Simulation summary

| Compound | Symmetry | Case | Theory | Volume [Å³/atom] |
|---|---|---|---|---|
| AlB7N8 | P3m1 | +0.5% biaxial strain in the (0001) plane | GGA-PBEsol | 6 |
| CsAgHgSe2 | I-4m2 | - | r²SCAN | 29 |
| HgZn4STe4 | I-4 | - | GGA-PBEsol | 27 |
| InOCl | Pmmn | - | PBEsol+D3(BJ) | 19 |